Relaxed structures from a DFT study of the reaction In-O + HCl → In-Cl + H-O of one molecule with one In-O bond in amorphous InGaZnO4

They can include metastable forms, forms that only their symmetry keeps from distorting, and reference structures, such as a clean host or a free molecule. Many lattices were held, and may come from another functional. Learned potentials proposed many of the starting structures, and made any amorphous part.

A cell of the film after the gas was taken out (15 Ga, 15 In, 60 O and 15 Zn atoms), relaxed in r2SCAN+rVV10:
105
Lattice="10.7623 0.0658 0.0979 0.0632 10.8061 0.1781 0.0955 0.1814 10.9394" pbc="T T T"
In 1.583 4.699 0.161
In 9.936 1.969 0.278
O 7.653 8.456 0.383
O 2.807 10.578 0.431
O 3.44 2.378 0.565
In 6.441 4.634 0.611
O 8.532 0.444 0.759
O 6.306 2.573 0.831
O 0.211 6.218 1.03
O 0.07 8.897 1.008
In 3.788 6.841 1.103
Ga 4.037 0.741 1.162
Ga 9.457 5.161 1.331
O 10.567 3.615 1.476
O 5.673 10.678 1.556
O 2.872 4.905 1.791
O 0.156 0.869 1.913
O 5.788 6.289 1.904
Zn 7.364 7.517 2.023
In 1.611 10.038 2.072
O 2.634 8.148 2.298
O 7.88 4.044 2.437
Zn 3.389 3.035 2.519
Ga 6.761 2.537 2.617
O 8.871 6.415 2.676
O 3.232 0.976 2.813
Zn 10.641 7.539 2.75
In 9.116 10.692 2.906
O 7.551 9.089 3.243
In 0.114 2.479 3.341
O 5.202 3.297 3.375
Zn 6.07 10.329 3.461
O 7.304 1.06 3.561
Zn 2.015 5.184 3.582
Zn 5.364 5.388 3.555
O 1.942 3.254 3.997
Ga 8.408 5.136 3.984
O 10.016 9.042 4.029
O 0.931 6.651 4.184
Zn 2.759 7.886 4.186
O 3.706 5.923 4.251
O 1.701 9.979 4.315
Ga 3.209 0.126 4.451
O 9.923 0.95 4.494
O 9.855 4.114 4.461
O 4.642 9.717 4.495
O 6.784 4.996 4.898
Ga 8.214 8.557 4.932
Zn 5.55 3.328 5.312
O 8.879 6.789 5.357
Zn 8.133 1.113 5.508
Ga 10.835 10.149 5.457
O 6.515 7.953 5.616
Ga 10.699 6.802 5.831
O 3.537 1.162 5.876
Zn 2.504 2.776 5.889
O 3.43 7.935 5.967
Zn 3.849 5.792 6.135
Ga 5.03 8.935 6.208
O 8.738 9.898 6.177
Zn 10.002 3.879 6.347
O 6.652 2.193 6.367
O 4.106 3.75 6.545
In 7.127 6.241 6.627
O 0.513 8.244 6.622
O 9.069 2.267 6.888
O 6.069 10.347 6.891
O 0.604 10.712 7.048
O 0.97 3.027 7.057
O 10.594 5.561 7.183
In 5.039 1.225 7.447
O 2.545 5.753 7.632
O 5.267 6.002 7.558
O 8.074 4.788 7.788
In 2.483 7.784 7.822
Ga 7.647 2.989 7.956
In 10.515 1.488 8.143
Ga 1.255 4.533 8.138
In 7.678 9.717 8.069
O 4.372 8.726 8.206
Ga 10.84 9.307 8.298
O 7.555 7.592 8.402
In 4.49 4.326 8.637
O 3.598 0.901 8.848
O 5.969 2.798 8.854
In 9.279 6.019 9.049
O 9.476 10.358 9.06
In 5.601 7.339 9.215
O 1.664 9.099 9.255
O 2.607 3.737 9.388
O 8.731 2.414 9.513
O 10.294 7.791 9.463
O 0.154 4.711 9.626
O 6.603 10.756 9.649
Zn 3.515 9.855 9.695
O 0.788 1.553 9.836
Ga 2.596 1.894 10.004
O 5.077 5.594 10.307
Zn 7.107 1.606 10.378
O 2.464 6.833 10.44
Ga 0.876 7.81 10.693
O 4.88 8.544 10.839
O 8.358 5.514 10.881
Zn 9.321 9.721 10.943
Ga 6.295 9.718 11.149

A cell of the film with the gas or its products, at a minimum along the reaction's path (1 Cl, 15 Ga, 1 H, 15 In, 60 O and 15 Zn atoms), relaxed in r2SCAN+rVV10:
107
Lattice="10.9419 -0.1545 -0.3054 -0.1543 10.8275 0.1585 -0.3011 0.157 10.7519" pbc="T T T"
Zn 7.017 1.064 -0.01
In 5.311 5.306 0.07
O 1.817 9.236 0.363
O 0.321 3.748 0.629
Zn 5.492 8.408 0.727
In 9.995 0.929 1.04
O 1.464 6.389 0.975
O 8.669 7.224 1.031
O 10.207 9.579 1.006
Ga 2.923 10.703 1.009
O 4.203 6.941 1.095
O 2.837 1.797 1.24
O 4.658 10.194 1.188
O 6.202 1.945 1.437
Ga 4.535 2.73 1.576
O 9.138 3.01 1.613
O 8.25 0.089 1.771
Ga 8.542 9.099 1.856
O 4.763 4.532 2.167
In 0.694 8.522 2.171
O 6.656 8.8 2.412
In 5.973 -0.011 2.62
In 3.007 5.964 2.557
Zn 7.69 2.566 2.706
In 0.041 3.969 2.686
O 2.098 10.302 2.727
Ga 8.833 6.504 2.755
O 0.198 1.828 3.123
O 9.648 8.185 3.218
In 2.294 1.459 3.261
O 2.066 4.182 3.343
O 4.398 1.671 3.352
O 10.139 5.404 3.358
O 7.14 6.308 3.391
O 1.972 7.547 3.455
Ga 5.762 5.017 3.694
O 7.172 1.042 3.87
O 4.721 6.631 4.025
Ga 6.185 7.904 3.97
O 6.913 3.676 4.06
Zn 2.895 9.113 4.136
O 4.821 9.418 4.442
Zn 10.312 8.861 4.937
In 10.731 1.689 4.987
In 5.653 2.264 4.963
O 4.561 4.167 5.152
O 9.578 10.6 5.155
O 2.003 1.812 5.277
Zn 10.355 5.574 5.296
Ga 8.092 0.53 5.409
O 8.827 2.304 5.437
In 2.455 3.937 5.463
O 7.242 8.189 5.499
O 1.415 9.494 5.463
Zn 4.13 6.568 5.823
O 0.324 3.983 5.878
O 6.217 0.488 6.048
O 8.519 5.332 6.081
O 10.546 7.32 6.212
Ga 4.932 9.755 6.315
O 2.376 5.89 6.37
Ga 7.41 6.697 6.545
Ga 8.296 3.605 6.595
In 1.892 0.249 6.717
O 3.774 8.191 6.835
In 1.659 7.878 6.943
O 6.571 3.068 7.016
O 3.911 0.124 7.073
Zn 5.14 4.335 7.14
O 5.701 6.194 7.139
O 8.376 0.417 7.404
O 0.337 1.492 7.447
O 3.453 3.458 7.527
Zn 6.622 1.28 7.816
Zn 0.292 3.477 7.761
O 5.932 9.111 7.761
O 9.367 3.359 8.114
In 7.965 9.315 8.085
Zn 2.59 5.146 8.228
Zn 10.135 7.138 8.23
O 8.16 7.266 8.209
O 1.377 9.562 8.261
Zn 9.703 1.354 8.489
Ga 4.981 7.617 8.462
O 1.05 6.82 8.942
Ga 3.999 10.593 9.045
Zn 3.837 2.457 9.126
O 5.381 1.158 9.229
O 1.291 4.138 9.249
O 3.786 6.269 9.165
O 9.926 9.157 9.201
O 4.028 8.892 9.63
O 2.717 0.706 9.682
Ga 0.654 10.367 9.733
O 9.573 5.762 9.766
O 8.441 1.711 10.043
O 6.054 7.241 10.072
In 8.781 3.755 10.248
Ga 7.821 6.578 10.165
H 9.692 9.204 10.184
O 0.112 1.132 10.301
In 2.47 7.649 10.333
Cl 7.091 9.792 10.343
O 7.04 4.874 10.407
Ga 0.432 5.478 10.375
Zn 1.386 2.662 10.57
O 4 3.65 10.586

A cell of the film after the reaction (1 Cl, 15 Ga, 1 H, 15 In, 60 O and 15 Zn atoms), relaxed in r2SCAN+rVV10:
107
Lattice="10.9419 -0.1545 -0.3054 -0.1543 10.8275 0.1585 -0.3011 0.157 10.7519" pbc="T T T"
Zn 6.983 1.119 -0.056
In 5.315 5.305 0.068
O 1.822 9.24 0.358
O 0.32 3.762 0.632
Zn 5.49 8.407 0.724
In 9.986 0.915 1.048
O 1.459 6.403 0.976
O 8.671 7.212 1.034
O 10.209 9.561 0.997
Ga 2.927 10.703 1.011
O 4.203 6.938 1.09
O 2.837 1.796 1.235
O 4.661 10.197 1.19
O 6.214 1.943 1.438
Ga 4.539 2.726 1.579
O 9.14 3.006 1.615
O 8.279 0.063 1.831
Ga 8.554 9.079 1.866
O 4.764 4.53 2.164
In 0.701 8.507 2.161
O 6.656 8.785 2.404
In 6.013 -0.016 2.601
In 3.008 5.963 2.556
Zn 7.698 2.576 2.717
In 0.041 3.965 2.69
O 2.095 10.301 2.725
Ga 8.83 6.489 2.759
O 0.199 1.826 3.124
O 9.658 8.166 3.22
In 2.294 1.458 3.258
O 4.397 1.677 3.342
O 2.065 4.183 3.341
O 10.13 5.388 3.369
O 7.135 6.303 3.387
O 1.977 7.546 3.455
Ga 5.758 5.014 3.695
O 7.168 1.054 3.876
O 4.716 6.626 4.022
Ga 6.177 7.9 3.965
O 6.911 3.678 4.068
Zn 2.9 9.115 4.128
O 4.824 9.415 4.435
Zn 10.311 8.859 4.933
In 10.73 1.689 4.989
In 5.644 2.26 4.959
O 4.556 4.166 5.15
O 9.579 10.598 5.163
O 2.001 1.813 5.274
Zn 10.353 5.573 5.304
Ga 8.092 0.527 5.409
O 8.827 2.303 5.442
In 2.451 3.939 5.462
O 7.232 8.189 5.491
O 1.416 9.491 5.456
Zn 4.132 6.566 5.823
O 0.324 3.982 5.886
O 6.216 0.482 6.041
O 8.518 5.336 6.09
O 10.547 7.321 6.214
Ga 4.939 9.745 6.308
O 2.374 5.893 6.367
Ga 7.412 6.707 6.546
Ga 8.293 3.606 6.596
In 1.889 0.244 6.707
O 3.78 8.188 6.835
In 1.661 7.88 6.934
O 6.567 3.069 7.012
O 3.909 0.117 7.058
Zn 5.138 4.335 7.138
O 5.704 6.193 7.141
O 8.369 0.42 7.41
O 0.339 1.487 7.453
O 3.444 3.465 7.522
Zn 6.61 1.278 7.8
Zn 0.293 3.471 7.768
O 5.934 9.114 7.765
O 9.365 3.355 8.118
In 7.961 9.326 8.125
Zn 2.583 5.155 8.225
Zn 10.139 7.156 8.232
O 8.161 7.276 8.212
O 1.381 9.56 8.257
Zn 9.699 1.353 8.493
Ga 4.985 7.614 8.462
O 1.054 6.82 8.94
Ga 3.988 10.589 9.029
Zn 3.807 2.461 9.12
O 5.361 1.166 9.205
O 3.79 6.266 9.165
O 9.93 9.166 9.208
O 1.292 4.14 9.254
O 4.032 8.894 9.628
O 2.71 0.704 9.675
Ga 0.664 10.379 9.728
O 9.574 5.764 9.757
O 8.437 1.71 10.055
O 6.06 7.246 10.072
Ga 7.825 6.576 10.162
H 9.714 9.216 10.201
O 0.106 1.135 10.308
In 8.789 3.756 10.252
In 2.473 7.652 10.328
O 7.045 4.872 10.406
Ga 0.432 5.488 10.374
Cl 7.079 9.825 10.37
Zn 1.375 2.667 10.581
O 4.019 3.64 10.584
